{"compound": "TeSeO4", "space_group": "P21", "method": "HSE06+D3", "magnetization M [μB per atom]": 0.00}
{"compound": "Ba2Ra3Ge3", "space_group": "I4cm", "method": "r2SCAN", "remark": "the magnetic order is undecided", "magnetization M [μB per atom]": 0.04}
{"compound": "Na2Si3O7", "space_group": "P21/c", "method": "r²SCAN+rVV10", "magnetization M [μB per atom]": 0.00}
{"compound": "Sn2BO3I", "space_group": "P321", "method": "r²SCAN+rVV10", "magnetization M [μB per atom]": 0.00}
{"compound": "B33 PtHf", "method": "r2SCAN", "magnetization M [μB per atom]": 0.00}
{"compound": "AlB2-type hafnium diboride", "method": "r²SCAN+rVV10", "magnetization M [μB per atom]": 0.00}
{"compound": "AuMg2Sr", "space_group": "Cmcm", "method": "r2SCAN", "magnetization M [μB per atom]": 0.00}
{"compound": "CaPdCu2Zn2", "space_group": "Amm2", "method": "r2SCAN", "magnetization M [μB per atom]": 0.00}